Task: estimate the hybrid DFT (HSE06) result for Na2CdGeTe2Se2 [C2] (on the lattice of Ag2CdGeTe2Se2).
Answer: computed Eg^dir 1.754 eV

Task: estimate the hybrid DFT (HSE06) result for Mg2CaBN3 [P63/mmc].
Answer: computed Eg^dir 1.949 eV

Task: estimate the hybrid DFT (HSE06) result for tetragonal tungsten trioxide [P4/ncc] (-1.5% uniaxial strain along [110]).
Answer: computed Eg^dir 2.402 eV, E(ε) − E(0) 2.183 meV per atom and axial stress under uniaxial loading (tensile positive) -3.494 GPa
When unstrained WO3 (P21/c) is measured, the smallest direct gap is 3.5 eV (direct optical gap, photoelectrochemical).

Q: What does HSE06+D3(BJ) give for SbSeBr (antimony selenobromide) [P63mc] (on the lattice of SbSeCl)?
A: The computed Eg^dir is 1.089 eV.

Q: What does MS2 give for RbGaAsH [P3m1] (on the lattice of RbAlAsH)?
A: The computed Eg^dir is 1.252 eV.

Task: estimate the DFT (PBEsol) result for InAl2N3 [P3m1] (-1.5% uniaxial strain along [0001]).
Answer: computed Eg^dir 1.252 eV

Q: What does GW (G0W0 from HSE06) give for Au3NbSeTe3 [R3m]?
A: The computed Eg^dir is 1.986 eV.

Q: What does DFT (PBEsol) give for MgCd2Zn2Te5 [Imm2]?
A: The computed Eg^dir is 1.062 eV.